Simulation summary

r²SCAN+U+V (U and V by linear response) run on MgVO3 in #63, element: V finished: largest magnetic moment on any atom calculated with r2SCAN+U+V = 0.75 μB
r²SCAN+U+V (U and V by linear response) run on ilmenite-type MgMnO3, element: Mn finished: largest magnetic moment on any atom calculated with r2SCAN+U+V = 2.80 μB